Computed values

We ran r²SCAN on Mo2SSeTe2 (#156) and found that its calculated Eg^dir is 0.239 eV.
We ran HSE06 on Cu2InGaS4 (#82) and found that its calculated energy gap is 1.71 eV.
When Cd3ZnTe4 (#38) (-1.5% [100] uniaxial strain) is calculated with PET-OMat-S+D3(BJ) (machine-learned potential) (remark: without LO-TO splitting), the highest-frequency Γ mode without LO–TO splitting is 167 cm-1.
When VSn2S3Se3 (#146) ((0001) biaxial strain, ε = +1.2%) is calculated with r2SCAN+D3(BJ)-ATM+SOC, the atomic volume is 23.6 A^3/atom.